crystal, method, result
h⁺ in SnO2 (rutile), PBEsol with a tuned U, self-trapping energy 0.148 eV; hopping barrier height 0.394 eV; optical depth of the localised level 1.52 eV
h⁺ in MgO at +1% and −1% strain, HSE with exact exchange tuned to Koopmans' condition for each design, self-trapping energy 0.349 eV; hopping barrier height 0.111 eV; energy remaining after the hole is removed 0.000 eV
hole polaron in corundum Ga2O3 strained by +3% and +1%, PBEsol with a tuned U, self-trapping energy 1.14 eV; hopping barrier height 0.332 eV; optical depth of the localised level 2.79 eV